Simulation summary

Q: What does HISS give for orthorhombic AlBa3GeSn2 (space group Imm2)?
A: The density of states within about 0.2 eV of the Fermi energy is 0.446 states/eV per atom.

Task: estimate the DFT (PBEsol) result for tetragonal Ca2O4Rh (space group I4/mmm).
Answer: density of states within about 0.2 eV of the Fermi energy 0.444 states/eV per atom, spin polarization near the Fermi level -28.26 % and largest on-site spin moment 0.626 μB

Q: What does DFT (PBEsol) give for monoclinic AsInNa (space group C2/m) ((001)-plane biaxial strain: -1%)?
A: The density of states within about 0.2 eV of the Fermi energy is 0.090 states/eV per atom, the total energy per atom referenced to zero strain is 0.863 meV per atom and the mean in-plane stress (negative in compression) is -0.518 GPa.

Q: What does DFT-LDA give for monoclinic Hf2SSe5Ta (space group Cm)?
A: The density of states within about 0.2 eV of the Fermi energy is 0.339 states/eV per atom.

Task: estimate the vdW-DF3-opt2 result for tetragonal Au4Mg4Pt (space group I4/mmm) (with the lattice vectors of PtAu4Ag4).
Answer: density of states within about 0.2 eV of the Fermi energy 0.377 states/eV per atom

Q: What does vdW-DF-cx give for tetragonal CoIrMo2 (space group P4/mmm)?
A: The density of states within about 0.2 eV of the Fermi energy is 0.596 states/eV per atom and the mean carrier speed at the Fermi energy is 5.565 10⁵ m/s.

Q: What does WC give for monoclinic Au6LiMn (space group C2/m)?
A: The density of states within about 0.2 eV of the Fermi energy is 0.349 states/eV per atom, the spin polarization near the Fermi level is -25.31 % and the largest on-site spin moment is 3.929 μB.

Task: estimate the DFT (PBEsol) result for orthorhombic Fe3Mn2PdPt2 (space group Pmm2) (remark: not the ground state; doubtful).
Answer: density of states within about 0.2 eV of the Fermi energy 0.904 states/eV per atom and spin polarization near the Fermi level -36.35 %